DFT results

| compound | symmetry | system | method | result |
|---|---|---|---|---|
| tetragonal GaSiTa4 | I422, tetragonal | - | MS2 | density of states N(E) averaged over approximately EF ± 0.2 eV 0.548 states/eV per atom |
| Pb2HfTiO6 | Imm2 | at 4 GPa | DFT (PBEsol) | lattice parameter along the a axis 5.340 Å; lattice constant b 5.336 Å; cell parameter along the c axis 9.526 Å; ρ 9.014 g/cm3; average nearest-neighbour interatomic distance 2.035 Å; shortest O nearest-neighbour distance 1.852 Å |
| Hf2TeSe4S2 | C2 | - | hybrid DFT (HSE06) | computed band gap Eg 2.1 eV |
| trigonal AsGaIn5P5 | P3m1, trigonal | - | r²SCAN+SOC | harmonic average of the effective mass of holes over crystal directions 0.171 m₀ |